Simulation summary

formula & space group & case & functional & remark & result \\
\hline
HgZn5Te6 & P3m1 & neutral Te vacancy (site 4 of 6), 36-atom cell & r2SCAN & - & average nearest-neighbor outward relaxation at the defect site -0.470 angstrom; maximum host-atom displacement Δr_max 0.775 angstrom \\
trigonal MgLa3Al2 & No. 164 & (11-20) slab, 8.0 Å film & r2SCAN & - & surface energy 0.92 J m-2 \\
In8AlGaAs10 & Cm & - & r2SCAN & - & conduction-band effective mass 0.02 m₀ \\
Ce2SeF4 & R-3m & - & SOGGA & - & magnetic moment per atom 0.29 Bohr magnetons per atom \\
monoclinic Co2Pd3Ni4 & No. 12 & (001) slab, 11.0 Å film & HSE12 & - & magnetic moment per atom 1.01 Bohr magnetons per atom \\
tetragonal Ti8Zn & No. 139 & - & PET-OMat-S (machine-learned potential) & - & average volume per atom 16.9 Å^3/atom \\
Ti4Ga5Sn & P4/m & Hg substituting for Ga (next to 5 Ga, 1 Sn and 6 Ti), 1 in 15 & PET-OMat-S (machine-learned potential) & - & substitutional energy 0.92 eV \\
tetragonal SnSi2Ge3 & No. 115 & neutral germanium monovacancy (site 4 of 4), 24-atom cell, from the pure elements & BLYP & doubtful: it includes the strain energy of another functional's geometry & formation enthalpy 0.07 eV \\
monoclinic Rb2H2Te & No. 15 & - & PBEsol & - & E_f -0.60 eV/atom \\
monoclinic H2CoSO5 & No. 15 & substitutional nitrogen on the oxygen site (next to 1 H and 1 S), 10% N & PBEsol & - & total spin moment per cell 7 μB; largest local spin magnetic moment μ_spin 2.646 μB \\
cubic MgRh2In & No. 225 & (110) slab, 8.9 Å film & vdW-DF3-opt1 & doubtful: it includes the strain energy of another functional's geometry & surface energy 1.78 J m-2 \\
tetragonal YFe4Si2 & No. 136 & (100) slab, 3.5 Å film & PBEsol & - & average nearest-neighbor distance 2.290 angstrom; distance between the top and bottom atomic planes of the slab 2.876 angstrom; shortest interatomic contact 2.162 angstrom \\